DFT results

When AcMo3(BO3)4 (R32) is calculated with r2SCAN+U, the electron DOS effective mass is 12 m₀, the effective density of states for electrons at T = 300 K is 9.9e+20 cm⁻³, the splitting between the lowest CB and the next like-spin CB is 0.04 eV, the hole effective mass mh* is 12 m₀, the mdh* is 8.8 m₀ and the effective valence band density of states (300 K) is 6.6e+20 cm⁻³.
When diindium trisulfide (P21/m) is calculated with r2SCAN shifted to the HSE06 gap, the refractive index at 589 nm for light polarized at 6° to a is 2.50, the RI at 589 nm (along b) is 2.56 and the RI at 589 nm (close to the ab-plane normal) is 2.67. Experimentally, In2S3 (γ, P-3m1) has a refractive index of 3.06 (300 K, As-doped).
When BaAg3In2 (P6/mmm) is calculated with r²SCAN, the unscreened Drude plasma frequency ħω_p is 4.81 eV, the unscreened plasma energy (minimum over polarisation directions) is 4.13 eV, the lowest-energy plasmon is 8.87 eV, the quasi-static Q_LSPR (−ε1/ε2) at 633 nm is 0.61, the solar absorptance at zero transmittance is 32 % and the light transmittance τv of a 10 nm layer is 29 %.
When Ba4Ag3Sn (Pmm2) is calculated with r²SCAN, the mean atomic volume is 37.5 Å³ per atom.
We ran HSE on Rb2CrAs2 (Ibam) and found that its calculated VBM–CBM gap is 0.00 eV.
We ran r²SCAN on Au8Zn3Al2 (Cmmm) and found that its R(450 nm) is 69 %, its R(550 nm) is 75 %, its R(633 nm) is 78 % and its R(650 nm) is 78 %.
When MgZnAl6 (Amm2) is calculated with r²SCAN, the width of the energy range where the principal components of Re ε differ in sign is 0.00 eV and the absorptive part ε2 of the interband dielectric function averaged from 800 to 2500 nm is 60.
When ScCu5 (P6/mmm) is calculated with r²SCAN, the CIE 1976 lightness is 80, the a* value is 3, the colour coordinate b* is 6 and the CIELAB chroma C* is 6.